DFT results

formula & symmetry & method & result \\
\hline
Mg$_{2}$Cu$_{6}$P$_{5}$ & #139 & r2SCAN & ε$_{2}$ at 0.5 eV excluding the intraband (Drude) term 20; ε$_{2}$ at 0.75 eV excluding the intraband (Drude) term 9.5; ε$_{2}$ at 1 eV excluding the intraband (Drude) term 5.5; ε$_{2}$ at 1.25 eV excluding the intraband (Drude) term 4.3; ε$_{2}$ at 1.5 eV excluding the intraband (Drude) term 5.3; ε$_{2}$ at 2 eV excluding the intraband (Drude) term 14 \\
Y$_{3}$Mg$_{3}$CuGa$_{2}$ & #189 & r2SCAN & 4p-projected electron count per Ga site in the occupied bands 3.0; occupied Ga 4p band center relative to the Fermi level -1.50 eV \\
Sr$_{2}$GeSe$_{4}$ & #11 & r2SCAN+rVV10 & average partial charge on strontium by Bader partitioning 1.54 e; average partial charge on germanium by Bader partitioning 1.03 e; average partial charge on selenium by Bader partitioning -1.03 e \\
Cr$_{5}$RhIr$_{6}$ & #71 & r2SCAN & maximum spin moment within an atomic sphere 2.63 Bohr magnetons \\